Simulation summary

formula & symmetry & case & functional & remark & surface energy [J/m2] \\
\hline
RuGaAl & Fdd2, No. 43 & (113) surface & r2SCAN & may be polar & 1.93 \\
SnSb4As3 & R3m & (0001) surface & r2SCAN & - & 0.15 \\
HoCrO3 & Pnma & (001) surface & r2SCAN+U & - & 1.89 \\
lithium orthothiophosphate & I-42m, No. 121 & (112) surface & r2SCAN & - & 0.42 \\